First-principles data

According to HSE06, Ni3Cu2Ge (Cmmm, no. 65) has a DOS within ~0.2 eV of E_F of 0.263 states/eV per atom, a Hill shear modulus of 67.95 GPa, a Hill-averaged Young's modulus of 180.0 GPa, a Poisson's ratio (Hill) of 0.325, a speed of sound (longitudinal, polycrystalline) of 5.349 km s⁻¹ and an aggregate shear-wave velocity V_S of 2.726 km s⁻¹.
At the PBEsol level, MgFeNi2C (P4/mmm) (-1.5% uniaxial strain along [100]) shows a DOS within ~0.2 eV of E_F of 0.484 states/eV per atom, a DOS spin polarization near E_F of -13.73 %, a largest single-site spin moment (m_max) of 0.339 Bohr magnetons, a strain energy E_s of 2.597 meV per atom and an axial stress under uniaxial loading (tensile positive) of -5.381 GPa.
At the PBEsol level, SrCuGe2Si (I4mm, no. 107) shows a DOS within ~0.2 eV of E_F of 0.209 states/eV per atom, a Drude plasma energy ħω_p averaged over directions of 5.294 eV, a free-carrier plasma energy in the ab plane of 6.255 eV, an ω_p ∥ c of 2.414 eV, a product of resistivity and electron mean free path, averaged over directions of 19.20 10⁻¹⁶ Ω m² and an ab-plane ρ × λ of 14.39 10⁻¹⁶ Ω m².
According to r2SCAN, Ti3Ir2NiGa3 (P-62m) has a DOS within ~0.2 eV of E_F of 0.216 states/eV per atom.
According to PBEsol, Nb3W2Mo (P2/m, no. 10) (+1.5% strain applied along the [001] axis) has a DOS within ~0.2 eV of E_F of 0.601 states/eV per atom, a strain energy E_s of 2.579 meV per atom and an axial stress under uniaxial loading (tensile positive) of 3.163 GPa.
At the HSE06 level, Ge6SiC (P3m1) (-1.5% biaxial strain in the (0001) plane) shows a DOS within ~0.2 eV of E_F of 0.060 states/eV per atom, a strain energy E_s of 5.702 meV per atom and an average in-plane stress (σ_xx + σ_yy)/2 (tensile > 0) of -3.184 GPa.
At the PBEsol level, Nb3CrRu4 (Im-3m, no. 229) shows a DOS within ~0.2 eV of E_F of 0.877 states/eV per atom, a DOS spin polarization near E_F of 33.22 %, a Hill shear modulus of 65.73 GPa, a Hill-averaged Young's modulus of 181.3 GPa, an elastic modulus C11 of 287.1 GPa and an elastic modulus C12 of 231.5 GPa.
At the HISS level, Zr3Ti3CuSe2 (P-62m, no. 189) shows a DOS within ~0.2 eV of E_F of 0.367 states/eV per atom.
According to HSE06, PtCd5 (P-6m2, no. 187) has a DOS within ~0.2 eV of E_F of 0.266 states/eV per atom.
According to HSE06, In (I4/mmm) has a DOS within ~0.2 eV of E_F of 0.375 states/eV per atom and a ⟨v_F⟩ of 17.66 10⁵ m/s.
According to HSE06, In5P2Bi3 (I-4m2, no. 119) has a DOS within ~0.2 eV of E_F of 0.035 states/eV per atom.
According to r2SCAN, MoGa3 (Pm-3m, no. 221) has a DOS within ~0.2 eV of E_F of 0.539 states/eV per atom, a ⟨v_F⟩ of 6.093 10⁵ m/s, a DOS spin polarization near E_F of 8.41 % and a largest single-site spin moment (m_max) of 1.377 Bohr magnetons.
At the SG4 level, TiPtHg (P4/nmm, no. 129) shows a DOS within ~0.2 eV of E_F of 0.891 states/eV per atom.
According to SCAN, NbCo2Cu (Fm-3m) (+0.75% biaxial strain in the (001) plane) has a DOS within ~0.2 eV of E_F of 0.324 states/eV per atom, a ⟨v_F⟩ of 3.282 10⁵ m/s, a strain energy E_s of 0.631 meV per atom and an average in-plane stress (σ_xx + σ_yy)/2 (tensile > 0) of 1.279 GPa.
According to vdW-DF-cx, Si2CGe (P-4m2, no. 115) (at a pressure of 7.5 GPa) has a DOS within ~0.2 eV of E_F of 0.186 states/eV per atom and a ⟨v_F⟩ of 4.963 10⁵ m/s.
At the r2SCAN+rVV10 level, TiMoS2Te2 (P3m1, no. 156) (shear strain of +1.5% between the [11-20] and [0001] directions) shows a DOS within ~0.2 eV of E_F of 0.257 states/eV per atom.
At the HSE06 level, WPt2 (Immm) shows a DOS within ~0.2 eV of E_F of 0.431 states/eV per atom and a ⟨v_F⟩ of 6.839 10⁵ m/s.
According to r2SCAN+rVV10, ScRh2Cu (P4/mmm) has a DOS within ~0.2 eV of E_F of 1.165 states/eV per atom and a ⟨v_F⟩ of 2.928 10⁵ m/s.
At the PBEsol+D3 level, ordered HgGa0.5Al0.5 (C2/m, no. 12) (keeping the Zn2GaAl lattice) shows a DOS within ~0.2 eV of E_F of 0.300 states/eV per atom and a ⟨v_F⟩ of 12.73 10⁵ m/s.
At the LAK level, WRu (R3, no. 146) (keeping the WMo lattice) shows a DOS within ~0.2 eV of E_F of 0.878 states/eV per atom.
According to PBEsol, TaAuCuZn (F-43m, no. 216) has a DOS within ~0.2 eV of E_F of 0.449 states/eV per atom, a ⟨v_F⟩ of 4.661 10⁵ m/s, a Hill shear modulus of 21.77 GPa, a Hill-averaged Young's modulus of 62.80 GPa, an elastic modulus C11 of 183.0 GPa and an elastic modulus C12 of 180.0 GPa.
According to WC, CdLaAuGa (F-43m, no. 216) has a DOS within ~0.2 eV of E_F of 0.406 states/eV per atom.
According to SCAN, La2Cu (P-3m1, no. 164) has a DOS within ~0.2 eV of E_F of 0.974 states/eV per atom.
At the r2SCAN level, PdGa (Pnma, no. 62) (keeping the PdSn lattice) shows a DOS within ~0.2 eV of E_F of 0.478 states/eV per atom.
At the r2SCAN level, LaAuNiZn (R3m, no. 160) shows a DOS within ~0.2 eV of E_F of 0.560 states/eV per atom, a ⟨v_F⟩ of 4.888 10⁵ m/s, a Drude plasma energy ħω_p averaged over directions of 4.754 eV, a free-carrier plasma energy in the ab plane of 5.208 eV, an ω_p ∥ c of 3.681 eV and a product of resistivity and electron mean free path, averaged over directions of 13.18 10⁻¹⁶ Ω m².
According to OFR2, RuRhGaGe (F-43m, no. 216) (keeping the RuCoGaGe lattice) has a DOS within ~0.2 eV of E_F of 0.256 states/eV per atom and a ⟨v_F⟩ of 4.002 10⁵ m/s.
According to r2SCAN+SOC, Lu4CS3 (I4/mmm, no. 139) (keeping the Sc4CS3 lattice) has a DOS within ~0.2 eV of E_F of 0.243 states/eV per atom.
According to r2SCAN, CaCu4In (F-43m, no. 216) has a DOS within ~0.2 eV of E_F of 0.444 states/eV per atom, a Hill shear modulus of 41.32 GPa, a Hill-averaged Young's modulus of 108.5 GPa, an elastic modulus C11 of 139.1 GPa, an elastic modulus C12 of 75.06 GPa and an elastic modulus C44 of 49.03 GPa.
According to HSE06, HfTaNbRu3 (P4mm, no. 99) has a DOS within ~0.2 eV of E_F of 0.729 states/eV per atom.
At the LDA level, CrB-type YSi shows a DOS within ~0.2 eV of E_F of 0.535 states/eV per atom and a ⟨v_F⟩ of 4.262 10⁵ m/s.
According to PBEsol, Sr2TiNbO6 (I4/m, no. 87) (keeping the Sr2AlNbO6 lattice) has a DOS within ~0.2 eV of E_F of 0.198 states/eV per atom.
According to r2SCAN, Si4Ge3Sn (Cm) (-3% biaxial strain in the (001) plane, other dimensions held) has a DOS within ~0.2 eV of E_F of 0.022 states/eV per atom, a strain energy E_s of 22.09 meV per atom and an average in-plane stress (σ_xx + σ_yy)/2 (tensile > 0) of -5.329 GPa.